First-principles data

DFT-PBE run on TiIrSi2 (space group Pmc21), (010) surface, 4.7 Å film finished: density of states within about 0.2 eV of the Fermi level = 0.741 states/eV per atom
DFT-PBEsol run on tetragonal TiGeSb (space group #129), neutral Ge self-interstitial (Ge_i), 24-atom simulation cell finished: largest shift of a host atom = 0.545 Å